DFT results

BEEF-vdW run on Ge4C in C2/m, No. 12 finished: density of states within about 0.2 eV of the Fermi level = 0.065 states/eV per atom
GGA-PBEsol run on (001)-oriented In2Te surface in C2/m, No. 12, 6.2 Å thick (remark: doubtful) finished: density of states within about 0.2 eV of the Fermi level = 0.380 states/eV per atom